Crystal	Symmetry	System	Method	Remark	Result
corundum (Al2O3)	-	rhodium interstitial, charge +2, spin 1/2, about Ci symmetry, nucleus: Al with 6 O at 1.80 to 2.10 Å, 2.86 Å from the atom with the most spin, mean of 2 alike	HSE06 hybrid DFT	-	aluminum-27 nuclear quadrupole coupling eQV_zz/h 2.74 MHz; η_EFG 0.73; spin density integrated over the atom's Voronoi cell -0.002 electrons; p contribution to the site's PAW-sphere spin magnetisation -0.001 electrons
unsupported 6-cation-layer (111) slab cleaved from ferroelectric o-Hf0.5Zr0.5O2 (Pca21)	-	polar axis c, Hf and Zr in alternate planes, with 1 × (OH⁻ added on the positive face and H⁺ added on the negative face), doped with 1 Si for Hf per 45 Å² cell, dopants in the outermost cation layer at the polarization's positive face	r2SCAN on r2SCAN+rVV10 geometries	not checked against measurements; sensitive to the arrangement of H	ΔE_vac(doped) − ΔE_vac(undoped) with ΔE_vac taken as positive minus negative polar face -0.28 eV
clean (110) surface of tungsten	-	band of the bend of CH bonded to two C and two W (mixed with the C-C stretch of CH bonded to two C and W; one mode per cell) at the reacting site after the step aniline → NHPh* + H* (aniline dissociates at a bond to H), 1.1 nm² cell	DFT (PBEsol)	such values missed their lab check in r2SCAN+rVV10; the product may have lower forms	harmonic vibrational frequency 825 cm-1
Ti	No. 194	iron interstitial	RPBE on r2SCAN geometries	not checked against measurements	solution energy of Fe relative to bulk Fe 1.18 eV
HfO2	No. 29	sodium substitutional on hafnium	r2SCAN meta-GGA	-	Bader charge of the Na atom in charge state +1 0.87 e
TS2 (Sc–N bond cleavage, ScN model cluster Sc(OH)F(H2O)-NHSc(OH)2(H2O), aqueous HF + H3O⁺ etchant)	-	3 further explicit waters, etchant at 1 mol/L, its parts already together, a path on which the metal first binds the new group; at this point: Sc-N breaks and H transfer	ωB97M-V/SMD//B3LYP-D4	-	WBI of the Sc–N bond to the leaving group 0.15; intrinsic atomic orbital (IAO) charge on the Sc center 1.47 e; IAO charge on the leaving N -0.96 e
amorphous Ga-Zn-O with Ga:Zn = 5:1	-	Ga atom (neighbours O at 1.81, 1.83, 1.90 and 1.98 Å; nearest metal Ga at 3.16 Å; 3.32 Å from the defect) at an O vacancy (charge +2; the missing O was bonded to 3 Ga; nearest metals Ga at 1.8 Å, Ga at 2.4 Å, Ga at 2.6 Å, Ga at 2.9 Å and Ga at 3.3 Å)	LAK ΔSCF on r2SCAN geometries	not checked against measurements; a learned potential made the glass; includes a lasting rearrangement of the glass; without the cell's charged background, about 0.2 eV higher per unit of positive charge	ΔEB(Ga 2p) with respect to the pristine-film Ga average 0.36 eV
Ga2O3(010) (β phase) with a hydroxylated surface of 5.8 terminal and 5.8 bridging OH per square nanometre	-	etch step *Ga + *OH + HBr(g) → *Ga-Br + H2O(g) (HBr turning OH into H2O), 1.37 nm² cell	RPBE//r2SCAN+rVV10	not checked against measurements	adsorption energy of the pre-reaction complex (negative if exothermic) 0.23 eV; ΔE_rxn with reactants and products at infinite separation -0.01 eV; net energy change from separated reactants to separated products at the best site located -0.62 eV; energy of reaction from infinitely separated reactants to surface-bound products prior to desorption -0.58 eV
LaAlO3 (amorphous)	-	reaction La-O + H2 → La-H + H-O of one molecule with one La-O bond, at one 2.64 Å bond picked as typical, with the attacked La bonded to 7 O, and the leaving O to 2 Al and 1 La at angles of 92° and 113° to the bond	rev-vdW-DF2 on r2SCAN+rVV10 geometries	barely checked against measurements; a learned potential made the glass; other bonds change too; probably about 0.2 eV too low, to judge by coupled cluster on molecules; the search is unsure in glasses with a metal; the attacked bond doesn't fully break	ΔE‡ (relative to the separated gas molecule and glass) 1.87 eV; ETS − E(lowest state of the molecule beside the bond) 1.69 eV
interstitial H in the near-interface region of the SiO2/GaN(1-100) system	-	2.9 Å into the amorphous SiO2 from interface 2, bonded to 1 O at charge +1, bonded to 2 Ga at charge -1	r2SCAN meta-GGA	one site in one model; its depth differs with its charge; the same calculation in HSE06 missed its lab check	Hubbard U of the defect level, U_eff, with q = 0 as the middle charge state -2.60 eV
low-density amorphous structure of InGaZnO4 at 4.75 grams per cubic centimetre	-	O atom (bonded to 2 In and 1 Ga; 3.30 Å from the defect) (the higher in shift of 2 such) at an O vacancy (charge 0; the missing O was bonded to 2 In and 1 Ga; nearest metals In at 1.5 Å, Ga at 1.7 Å, Zn at 2.5 Å, In at 2.7 Å and Ga at 3.0 Å)	r2SCAN meta-GGA	not checked against measurements; a learned potential made the glass; includes a lasting rearrangement of the glass; with the core hole its sign may differ	initial-state ΔBE(O 1s) vs. the O mean in the defect-free film -0.08 eV; initial-state oxygen 1s core-electron binding energy minus that of the same atom without the defect 0.39 eV
bare cubic TaN(100), distorted	-	Mo atom (in ClMoO2; bonded to 2 O and Cl, and to N and Ta of the surface) of the adsorbed product of the step MoO2Cl2 → MoO2Cl* + Cl*, coverage 0.65 per nm²	RPBE ΔSCF on r2SCAN+rVV10 geometries	its lab check passed, but had no case like this; the thin slab distorts; the surface is metastable, as it has a lower form; the program warned about the relaxation's electronic state; the slab is probably too thin, so it may be 0.4 eV off; its calibration, in a metal, may not carry over; the product may have lower forms; less sure for a transition metal in a compound	Mo 3d5/2 BE (vs. EF, one-point calibration to experiment) 228.49 eV
lone Ag adatom at a square-microfaceted A step on Ir(111)	-	-	transition-state theory on RPBE with r2SCAN+rVV10's prefactor	the same calculation in r2SCAN+rVV10 missed its lab check on barriers	Γ_hop per path on the terrace at 25 °C 4.2e+10 s⁻¹
cubic BAs	No. 216	carbon substitutional on arsenic complexed with a hydrogen interstitial, charge 0, C3v symmetry, local vibrational mode: the highest of 9, mainly a stretch of C-H	PBEsol at r2SCAN's lattice	rough, as the stretch pulls hard on its neighbours	harmonic vibrational frequency (64-site supercell, single k-point) 1875 cm-1
AuAl	P21/m	C at a vacancy of Au near Au on Al's site, replacing one 2e Al atom whose nearest neighbor is Au at 2.59 Å, cell with β = 92°	r2SCAN meta-GGA	not checked against measurements; may depend on the cell's size	formation energy relative to that of interstitial C next to a vacancy of Al, vacancy on the 2e Al site whose nearest neighbor is Au at 2.59 Å -0.82 eV
(101) surface of α-cristobalite SiO2 with a single-silanol density of 4.9 nm⁻²	-	B atom (bonded to 3 I, and to O of the surface) of intact adsorbed BI3, coverage 0.61 per nm²	HSE06 ΔSCF on r2SCAN+rVV10 geometries	its lab check passed, but had no case like this	binding energy Eb of the boron 1s level with respect to the vacuum level of the surface without adsorbates (calibrated to one measured line) 198.04 eV
bulk CdTe (F-43m) in which 3.12% of the cadmium sites are occupied by aluminum (impurity density 4.5×10²⁰ cm⁻³)	-	periodic array of neutral dopants, at the undoped r2SCAN+rVV10 lattice, no spin-orbit coupling	TASK on r2SCAN geometries	not checked against measurements	impurity scattering potential for electrons (rms matrix element times cell volume) at q = 0.48 Å⁻¹ and 1.21 eV from the conduction band edge 37 eV Å³
amorphous In-Ga-O with In:Ga = 1:5	-	O atom (of a hydroxyl; neighbours Ga at 1.91 Å (which has 4 O), Ga at 1.97 Å (5 O); H at 0.999 Å; 1.0 Å from the defect) at interstitial H (charge +1; as a hydroxyl; nearest metals Ga at 2.3 Å, Ga at 2.4 Å, Ga at 2.5 Å, In at 3.1 Å and In at 3.2 Å), 1 eV broadening, energy scale calibrated to ZnO's measured peak	LAK with a full core hole on r2SCAN geometries	such values missed their lab check; a learned potential made the glass	O K-edge absorption onset at a cross section of 0.25 Mb 534.23 eV; O K-edge XAS intensity-weighted average energy (IWAE, 528–548 eV) 539.59 eV; O K-edge XAS peak position (only peak) 539.1 eV
reactant complex of the gas-phase insertion TaH3Cp2 + SiCl2 → TaH2(SiHCl2)Cp2	-	singlet	PBE0-D3(BJ)//ωB97X-D3(BJ)	not checked against measurements	enthalpy at 298 K with respect to the infinitely separated reactants -94.4 kJ mol⁻¹
clean (111) surface of rhodium	-	band of the rock of CH2 bonded to C and Zn (one mode per cell) at the reacting site after the step ZnEt2 → ZnEt* + Et*, 1.0 nm² cell	rev-vdW-DF2	not checked against measurements; the product may have lower forms	infrared intensity per cell for polarization perpendicular to the surface 0.3 km/mol
Ru(dmbd)(CO)3 adsorbed on Ru(10-15)	-	dmbd: 2,3-dimethylbutadiene	rev-vdW-DF2	this method missed its lab check	energy of adsorption (negative = exothermic) -4.85 eV; formation energy ΔEf with respect to solid ruthenium and gaseous CH4, H2O and H2 6.35 eV
Ge-I	-	phosphorus substitutional complexed with a silicon substitutional, at the measured lattice, charge +1, C3v symmetry	r2SCAN meta-GGA	-	Si–P bond length at the defect (64-site supercell, single k-point) 2.349 angstrom; total spin magnetic moment 0 μ_B
w-AlN	-	calcium substitutional on aluminum, charge 0, spin 1/2, about Cs symmetry, nucleus: Ca with 5 N at 2.18 to 2.91 Å, part of the defect, 2.22 Å from the atom with the most spin	HSE06 hybrid DFT	the isotropic part lacks core polarization	isotropic ⁴³Ca hyperfine coupling a -12.6 MHz; anisotropic ⁴³Ca hyperfine constant b (A∥ = a + 2b) -8.32 MHz
ZnTe	No. 216	calcium substitutional on zinc, with the pure elements as reservoirs	HSE06 hybrid DFT	not checked against measurements	energy of defect formation with the Fermi level at the gap centre -0.98 eV; stable charge state q at midgap EF 0.00 e; energy of formation for net charge 0 with the electron chemical potential at the VBM -0.98 eV
amorphous In-Ga-O with In:Ga = 2:1	-	In atom (neighbours O at 2.20, 2.22, 2.29, 2.31 and 2.38 Å; H at 1.90 Å; nearest metal Ga at 3.31 Å; 1.9 Å from the defect) at an O vacancy holding one H (charge +1; as H on metal; the missing O was bonded to 4 In; nearest metals In at 2.2 Å, In at 2.2 Å, In at 2.4 Å, In at 2.6 Å and In at 3.6 Å)	HSE06 ΔSCF on r2SCAN geometries	not checked against measurements; a learned potential made the glass; without the cell's charged background, about 0.2 eV higher per unit of positive charge	ΔEB(In 3d) with respect to the pristine-film In average 0.55 eV
the reaction ZrBr2* → ZrBr* + Br* on Al-terminated D023-ZrAl3(110)	-	-	harmonic transition-state theory on rev-vdW-DF2	this method missed its lab check on barriers; the saddle has no imaginary mode on a rigid slab	log10 of the rate constant of the forward reaction in s⁻¹ at 200 °C 5.7; log10 of the rate constant of the forward reaction in s⁻¹ at 300 °C 6.9; log10 of the rate constant of the forward reaction in s⁻¹ at 400 °C 7.7; log10 of the reverse rate constant in s⁻¹ at 300 °C, per site at unit coverages 7.9
Al7BN8	No. 8	platinum substitutional on boron, an ordered alloy	HSE06 hybrid DFT	spin-orbit coupling matters here, and is left out; less sure for a partly filled d or f shell; the host's gap may be too narrow	charge-state transition level (-1/-2) referenced to the VBM 3.09 eV; charge-state transition level (-1/-2) under the CBM 1.95 eV; charge-state transition level (-2/-3) referenced to the VBM 3.92 eV; charge-state transition level (-2/-3) under the CBM 1.13 eV
interstitial La atom in Si-rich hydrogenated amorphous silicon nitride (a-SiN:H) containing 13 at.% H	-	charge +3, Fermi level at mid-gap, mean over cells' lowest sites	r2SCAN+rVV10 on r2SCAN geometries	not checked against measurements; the glass is a bond-switching model	solution energy relative to bulk La 0.44 eV; solution energy relative to a free La atom -3.77 eV
Ge4Se3S	No. 2	silver substitutional on germanium, an ordered alloy, on the 2i site with 1 S + 2 Se neighbours at a mean 2.53 Å, in the growth that favours it most, with chemical potentials relative to the elements of 0 eV for Ag and 0 eV for Ge	r2SCAN+rVV10 with HSE06 band edges	a lower state may be missing; not checked against measurements	energy of formation for net charge -2 with the electron chemical potential at the VBM 2.70 eV; energy of formation for net charge -3 with the electron chemical potential at the VBM 3.77 eV
amorphous In-Ga-Zn-O (In:Ga:Zn = 1:4:1)	-	Zn atom (bonded to 4 O; 3.74 Å from the defect) at an O vacancy with one H 3.1 Å away (charge -1; as H on metal; the missing O was bonded to 3 Ga; the metals nearest to the vacant site are Ga at 1.6 Å, Ga at 2.3 Å, Ga at 2.6 Å, Ga at 3.0 Å and Zn at 3.2 Å)	r2SCAN meta-GGA	not checked against measurements; a learned potential made the glass; it may ionize in a larger cell; metals trap two of the electrons, and in HSE06 such forms are almost never as stable as charge +1; includes a lasting rearrangement of the glass; without the cell's charged background, about 0.2 eV higher per unit of positive charge; with the core hole its sign may differ	initial-state ΔBE(Zn 1s) vs. the Zn mean in the defect-free film -0.28 eV; initial-state zinc 1s core-electron binding energy minus that of the same atom without the defect -0.14 eV
Mo(110)/w-Al0.67Sc0.33N(0001)/Mo(110) capacitor in short circuit	-	8 cation planes thick, ordered alloy with zigzag chains of the rarer cation, bcc Mo strained to fit the film, abrupt single-domain model, polarized from bottom to top, with one N vacancy in the layer of cation plane 5 from the bottom, one per 83 Å², neutral cell	RPBE on r2SCAN+rVV10 geometries	not checked against measurements	uncorrected energy cost of creating a vacancy, taking N2 at 0 K as the reference state 3.68 eV
Ru/Si-terminated CsCl-type RuSi(110) precovered with 4.1 I per nm², with RuCl4 adsorbed	-	0.97 nm² cell	optB88-vdW//rev-vdW-DF2	the same calculation in rev-vdW-DF2 missed its lab check on clean surfaces; the layer rearranges into a higher form than its reference, and a lower one may exist; an adsorbed state may be short-lived	energy of adsorption (negative = exothermic) -2.92 eV; ΔΔE_ads vs. clean surface (positive = weaker binding) 1.35 eV